1. C3 Ga2 Ti5 (R-3m): vdW-DF2 DOS within ~0.4 eV of EF 0.365 states/eV per atom
2. Au6Cu2Ga (C2/m), neutral Au-on-Ga antisite, 36-atom cell: DFT-HSE06 DOS within ~0.4 eV of EF 0.232 states/eV per atom
3. Au1 Rh2 Zr2 (P4/mbm), Nb-on-Zr substitution (NbZr), 1 in 12: DFT-r2SCAN DOS within ~0.4 eV of EF 0.642 states/eV per atom
4. Cu1 Mg3 Pt1 Y3 Zn1 (P3): DFT-r2SCAN DOS within ~0.4 eV of EF 0.736 states/eV per atom
5. Bi2 Hf3 P2 Zr1 (P3m1), Sb-on-Bi substitution (SbBi) (next to 6 Hf), 12.5% Sb: HSE12s DOS within ~0.4 eV of EF 0.234 states/eV per atom
6. C2 Ta1 Ti1 (P2/m): SOGGA DOS within ~0.4 eV of EF 0.293 states/eV per atom
7. Ca1 Ga2 Pt2 (P4/nmm), neutral Pt antisite on the Ca site (PtCa), 30-atom cell: HSE12s DOS within ~0.4 eV of EF 0.327 states/eV per atom
8. C2 P1 S1 V4 (P-6m2), N-on-C substitution (N_C), 1 in 8: r2SCAN+D3(BJ)-ATM DOS within ~0.4 eV of EF 0.602 states/eV per atom
9. C3 Nb2 V1 W1 (R3m), neutral native Nb interstitial (Nb_i), 28-atom cell: DFT-r2SCAN (remark: doubtful: a label or description may not fit the structure that was computed) DOS within ~0.4 eV of EF 0.428 states/eV per atom
10. VRh (P4/mmm), Ag substituting for V, 1 in 16: DFT-PBEsol DOS within ~0.4 eV of EF 1.077 states/eV per atom
11. Ni2 Pd1 Si3 (P4mm), Sb-on-Si substitution (SbSi) (site 1 of 6), 1 in 24: DFT-PBEsol DOS within ~0.4 eV of EF 0.337 states/eV per atom
12. Pd3 V13 (Amm2): DFT-HSE06 DOS within ~0.4 eV of EF 0.728 states/eV per atom
13. Ba3YNb2O9 (P-3m1), neutral Nb vacancy, 30-atom cell: DFT-HSE06 DOS within ~0.4 eV of EF 0.401 states/eV per atom
14. InTe (Fm-3m), Sb substituting for In, 6.25% Sb: DFT-HSE06 (remark: doubtful: the k-mesh, or the interpolation on it, may be too coarse) DOS within ~0.4 eV of EF 0.402 states/eV per atom
15. Ga1 Mg14 Mn1 (P-6m2), neutral Mn antisite on the Mg site (MnMg) (next to 2 Ga and 10 Mg), 48-atom cell: DFT-r2SCAN DOS within ~0.4 eV of EF 0.400 states/eV per atom, DOS spin polarization near EF -21.73 %, total spin magnetic moment of the cell 16.25 μ_B, largest local spin magnetic moment μ_spin 4.391 μ_B
16. Hf1 Mn4 V1 (F-43m), neutral Hf antisite on the vanadium site (Hf_V), 24-atom cell: DFT (LDA) DOS within ~0.4 eV of EF 1.541 states/eV per atom, DOS spin polarization near EF 12.05 %, total spin magnetic moment of the cell 9.214 μ_B, largest local spin magnetic moment μ_spin 0.708 μ_B